- solid Al(C2H6Te)Cl3 (C2H6Te has SMILES C[Te]C), molecular crystal, space group Pbcm, 4 formula units per primitive cell: rev-vdW-DF2 average Al-Cl bond distance 2.148 Å, average Al-Te bond distance 2.711 Å, smallest intermolecular Cl–H separation 2.81 Å, smallest intermolecular Cl–C separation 3.46 Å, shortest intermolecular C···C distance 3.57 Å, smallest intermolecular Te–Al separation 4.00 Å